melt-quenched amorphous InGaZnO₄ (quench rate 270 K/ps), In atom (bonded to 6 O at 2.14 to 2.24 Å), non-defective cell, melt-quench realization 3 by r2SCAN with semicore states (remark: such values missed their lab check, which had only other elements; a learned potential made the glass) -> quadrupole coupling C_Q of ¹¹⁵In -103 MHz
polar orthorhombic (Pca21) HfO2 with Mg on 6.25% of the cation sites and compensating vacancies on 3.12% of the O sites, (111) film at +2% biaxial strain, one quasi-random Hf30Mg2O62 cell, single domain, axis 1 the long one and 3 along the polarization as counted from fluorite by LDA (remark: not checked against measurements) -> elastic constant C11 326 GPa, elastic constant C22 379 GPa, elastic constant C33 386 GPa, elastic constant C23 125 GPa, elastic constant C13 100 GPa, elastic constant C12 125 GPa